First-principles data

Cs2TlAgF6 (Fm-3m)
functional: an optimally tuned hybrid (PBE-based, with a spin-orbit correction)
computed energy difference ΔE_g between the smallest direct and fundamental band gaps using the optimally tuned (OT) hybrid: 0.00 eV